compound  space group  system  functional  remark  result
GaSc2Al3N6  P3m1  -  r2SCAN  -  elastic constant C13 85.11 GPa; elastic constant C33 575.7 GPa; elastic constant C44 151.7 GPa; Poisson's ratio (Hill average) 0.218; longitudinal speed of sound in a polycrystal 9.973 km/s; transverse speed of sound in a polycrystal 5.987 km/s
YCo2NiB  P4/mmm  -  PBEsol  -  volume 12 Å³/atom
AuPS2  Cm  +1.6% [001] uniaxial strain  LDA  doubtful: the k-points may have missed a band edge, or a crossing of bands  computed band gap 0.2 eV
WRu  Pm-3m  -  PBEsol+SOC  doubtful  net magnetic moment 0.3 μB/atom
Pb5S4Se  C2/m  -  AM05  doubtful: the gap is so narrow that the bands may be inverted  hole mass (harmonic mean over directions) 0.106 m_e
SnPbGe2  Pmc2_1  -  HSE06  -  volume 30 Å³/atom
KNaSn2Br6  R3  -  HSE06  -  computed band gap 3.1 eV
AlGa3GeO8  Cm  -  optPBE-vdW  doubtful: it includes the strain energy of another functional's geometry  formation energy -2.2 eV/atom